1. low-density a-InGaZnO<sub>4</sub> model with ρ = 4.75 g·cm⁻³, O atom (bonded to 2 In and 2 Zn; 3.91 Å from the defect) at interstitial H (charge +1; as a hydroxyl; nearest metals Zn at 2.5 Å, Ga at 2.6 Å, Zn at 2.6 Å, In at 2.6 Å and In at 2.8 Å): LAK on r²SCAN geometries (remark: such values missed their lab check; a learned potential made the glass; the sign means little, as η is near 1) quadrupole coupling C_Q of ¹⁷O -2.15 MHz